Computed values

Q: What does ωB97M-V//ωB97X-D3(BJ) give for gaseous InH3(NCMe) (name: (acetonitrile)trihydridoindium)?
A: The indium 5p content of the orbital containing the added electron in the fragmented negative ion is 74 %, the indium 5s content of the orbital containing the added electron in the fragmented negative ion is 13 %, the hydrogen 1s content of the orbital containing the added electron in the fragmented negative ion is 10 % and the spatial extent (rms radius) of the excess-electron orbital in the fragmented anion is 2.2 angstrom.